Calculated properties

r²SCAN+rVV10 gives TaMo4ReS12 [P-6] a formation energy of -1.0 eV/atom.